Q: What does HSE give for the (100) surface of TaSn2 [Fddd] (4.2 Å film) (remark: doubtful: it includes the strain energy of another functional's geometry)?
A: The E_surf is 1.49 J/m^2.

Task: estimate the GGA-PBEsol result for InGaAl2P4 [I-42m].
Answer: volume 21.5 A^3/atom